At the r²SCAN level, an O atom (bonded to 2 Ga and 1 Zn; 2.83 Å from the defect) at interstitial H (charge -1; as a hydroxyl; nearest metals Ga at 2.4 Å, Zn at 2.7 Å, Ga at 2.8 Å, Ga at 3.0 Å and Ga at 3.0 Å) in amorphous Ga-Zn oxide (Ga:Zn = 2:1) (remark: not checked against measurements; a learned potential made the glass; metals trap two of the electrons; without the cell's charged background, about 0.2 eV higher per unit of positive charge; with the core hole its sign may differ) shows an initial-state O 1s binding-energy shift (relative to its element's mean in the defect-free film) of 0.01 eV and an initial-state O 1s binding-energy shift (relative to the same atom without the defect) of -0.25 eV.
At the r²SCAN level, an O atom (neighbours Ga at 1.90 Å (which has 5 O), Ga at 1.91 Å (4 O), Ga at 1.92 Å (3 O); 2.62 Å from the defect) at an O vacancy holding one H (charge +1; as H on metal; the missing O was bonded to 1 In and 2 Ga; nearest metals Ga at 1.8 Å, In at 2.3 Å, Ga at 3.0 Å, Ga at 3.6 Å and Ga at 3.7 Å) in In-Ga-O in the amorphous phase (In:Ga at. ratio 1:5) (remark: not checked against measurements; a learned potential made the glass; includes a lasting rearrangement of the glass; without the cell's charged background, about 0.2 eV higher per unit of positive charge; with the core hole its sign may differ) shows an initial-state O 1s binding-energy shift (relative to its element's mean in the defect-free film) of 0.25 eV and an initial-state O 1s binding-energy shift (relative to the same atom without the defect) of 1.28 eV.
At the r²SCAN level, an O atom (bonded to 1 In and 2 Ga; 2.77 Å from the defect) at interstitial H (charge -1; as H on metal; nearest metals Ga at 1.5 Å, Ga at 2.6 Å, Ga at 2.6 Å, In at 2.9 Å and Zn at 3.2 Å) in amorphous indium gallium zinc oxide with an atomic ratio of In:Ga:Zn = 1:4:1 (remark: not checked against measurements; a learned potential made the glass; usually not the lowest form at this charge; includes a lasting rearrangement of the glass; without the cell's charged background, about 0.2 eV higher per unit of positive charge; with the core hole its sign may differ) shows an initial-state O 1s binding-energy shift (relative to its element's mean in the defect-free film) of -0.18 eV and an initial-state O 1s binding-energy shift (relative to the same atom without the defect) of 0.00 eV.
According to r²SCAN, an O atom (bonded to 1 In and 3 Ga; 3.75 Å from the defect) at an O vacancy holding one H (charge +1; as H on metal; the missing O was bonded to 1 In and 2 Ga; nearest metals Ga at 1.9 Å, In at 2.3 Å, Ga at 2.5 Å, Ga at 2.8 Å and Ga at 3.5 Å) in In-Ga-O in the amorphous phase (In:Ga at. ratio 1:2) (remark: not checked against measurements; a learned potential made the glass; without the cell's charged background, about 0.2 eV higher per unit of positive charge; with the core hole its sign may differ) has an initial-state O 1s binding-energy shift (relative to its element's mean in the defect-free film) of 0.24 eV and an initial-state O 1s binding-energy shift (relative to the same atom without the defect) of 0.12 eV.
At the r²SCAN level, an O atom (bonded to 1 In, 1 Ga and 2 Zn; 2.90 Å from the defect) at an O vacancy holding one H (charge +1; as H on metal; the missing O was bonded to 1 In, 1 Ga and 1 Zn; nearest metals Ga at 1.9 Å, Zn at 1.9 Å, In at 2.2 Å, Ga at 3.5 Å and Ga at 3.5 Å) in amorphous InGaZnO4 (cooled at 3 K/ps) (remark: not checked against measurements; a learned potential made the glass; without the cell's charged background, about 0.2 eV higher per unit of positive charge; with the core hole its sign may differ) shows an initial-state O 1s binding-energy shift (relative to its element's mean in the defect-free film) of 0.69 eV and an initial-state O 1s binding-energy shift (relative to the same atom without the defect) of 0.22 eV.
At the r²SCAN level, an O atom (bonded to 2 In, 1 Ga and 1 Zn; 2.53 Å from the defect) at an O vacancy (charge +2; the missing O was bonded to 1 In, 1 Ga and 1 Zn; nearest metals Ga at 2.2 Å, In at 2.5 Å, Zn at 2.6 Å, In at 3.1 Å and Ga at 3.5 Å) in amorphous indium gallium zinc oxide with an atomic ratio of In:Ga:Zn = 3:2:1 (remark: not checked against measurements; a learned potential made the glass; without the cell's charged background, about 0.2 eV higher per unit of positive charge; with the core hole its sign may differ) shows an initial-state O 1s binding-energy shift (relative to its element's mean in the defect-free film) of 1.33 eV and an initial-state O 1s binding-energy shift (relative to the same atom without the defect) of 0.65 eV.
According to r²SCAN, an O atom (bonded to 1 Ga and 3 Zn; 3.68 Å from the defect) at an O vacancy (charge +2; the missing O was bonded to 2 Ga and 2 Zn; nearest metals Ga at 1.8 Å, Ga at 2.0 Å, Zn at 2.1 Å, Zn at 2.6 Å and Zn at 3.4 Å) in Ga-Zn-O in the amorphous phase (Ga:Zn at. ratio 1:1) (remark: not checked against measurements; a learned potential made the glass; without the cell's charged background, about 0.2 eV higher per unit of positive charge; with the core hole its sign may differ) has an initial-state O 1s binding-energy shift (relative to its element's mean in the defect-free film) of -0.23 eV and an initial-state O 1s binding-energy shift (relative to the same atom without the defect) of -0.04 eV.